Calculated properties

* hydroxylated monoclinic HfO2(-111), with 2.3 terminal OH and 2.3 bridging OH per nm², O atom (in H3OSi; bonded to H and Si, and to Hf of the surface) of the adsorbed product of the step O-SiH2(NHtBu)* + H2O → O-SiH2(OH)* + tBuNH2 (earlier: SiH2(NHtBu)2 binds at O-H and loses NHtBu as tBuNH2), coverage 0.76 per nm²: r2SCAN ΔSCF on r2SCAN+rVV10 geometries (remark: its lab check passed, but had no case like this; the product may have lower forms) EB(O 1s) (adsorbate-free surface E_vac = 0, calibrated to one experimental line) 537.93 eV, O 1s core-level shift with respect to the substrate line 2.73 eV, initial-state contribution to the O 1s core-level shift relative to the substrate peak 1.21 eV, O 1s final-state shift vs. the substrate line 1.52 eV
* amorphous SiO2 with surface densities of 2.1 OSi(CH3)3 and 2.1 OH per nm², O atom (in C4H13HfO4; bonded to H, C and Hf) of reacted Hf(OMe)4 (turned into C4H13HfO4 (with H from the slab, on O)), coverage 0.69 × 10¹⁴ cm⁻²: r2SCAN ΔSCF on r2SCAN+rVV10 geometries (remark: its lab check passed, but had no case like this; one small patch, and a learned potential made the glass; the surface is metastable, as it has a lower form; other products may be lower) EB(O 1s) (adsorbate-free surface E_vac = 0, calibrated to one experimental line) 538.46 eV, O 1s core-level shift with respect to the substrate line 0.88 eV, initial-state contribution to the O 1s core-level shift relative to the substrate peak 0.59 eV, O 1s final-state shift vs. the substrate line 0.29 eV
* pristine (0001) facet of α-phase Al2O3, surface O atom (bonded to 3 Al, and to Nb of the adsorbate; level with the adsorbate-free surface's top heavy atom; one of 3 alike) beside intact adsorbed NbCl5, coverage 0.73 × 10¹⁴ cm⁻²: r2SCAN ΔSCF on r2SCAN+rVV10 geometries (remark: its lab check passed, but had no case like this; at best metastable, as a reacted form is lower) EB(O 1s) (adsorbate-free surface E_vac = 0, calibrated to one experimental line) 536.26 eV, O 1s core-level shift with respect to the substrate line 0.93 eV, initial-state contribution to the O 1s core-level shift relative to the substrate peak 1.32 eV, O 1s final-state shift vs. the substrate line -0.39 eV